Calculated properties

tetragonal BiCuBaAs (100) (#129), 6.5 Å thick layer by DFT-HSE06 (remark: doubtful) → electronic density of states near the Fermi level (within about 0.2 eV) 0.530 states/eV per atom
Al2AuZr, (001)-cut slab, slab thickness of about 13 Å, indexed in the ordered cell, Al atoms nearest the surface replaced with In by optB88-vdW → work function Φ 4.09 eV
rhombohedral Ga2Hf5N3 (#166), neutral Hf_i center, cell size N_atoms = 40 by GAM → electronic density of states near the Fermi level (within about 0.4 eV) 0.366 states/eV per atom
Rb3PtH5 (P4/mbm) by DFT-r2SCAN → a-axis length 7.729 Å, c-axis lattice parameter 5.958 Å
tetragonal ordered Sr0.75Ca0.25S (110) (#123), 14.7 Å thick layer by HISS → ionization energy 5.54 eV
Ba2Mg3Ag (R-3m) by DFT-PBEsol → electronic density of states near the Fermi level (within about 0.4 eV) 0.879 states/eV per atom
tetragonal AlCo2SiGe2 (#115) by vdW-DF3-opt2 → electronic density of states near the Fermi level (within about 0.4 eV) 0.606 states/eV per atom, energy of mixing ΔE_mix (reference states: CoSiGe and CoAlGe, both in space group P4/nmm) -4.042 meV atom⁻¹
orthorhombic Al6CuCo5 (#65), Mn_Co center (site 3 of 3), 10% Mn doping by DFT-r2SCAN → electronic density of states near the Fermi level (within about 0.4 eV) 0.426 states/eV per atom, spin polarisation of the electronic states near the Fermi level 4.94 %, maximum local spin moment 2.899 μB